Computed values

HSE06 (on a learned potential's structures, which DFT didn't relax again where its forces were small, with any size correction from that potential's own relaxations, and in HSE06's lattice) gives orthorhombic BeCd3O4 (space group Pmn21) a copper interstitial migration energy along the most favorable pathway (HSE06) of 0.72 eV.
HSE06 (on a learned potential's structures, which DFT didn't relax again where its forces were small, with any size correction from that potential's own relaxations, and in HSE06's lattice) gives rhombohedral Zn6CdO7 (space group R3) (ion: Cu, by: interstitial, directions: 1) a copper interstitial migration energy along the most favorable pathway (HSE06) of 0.87 eV.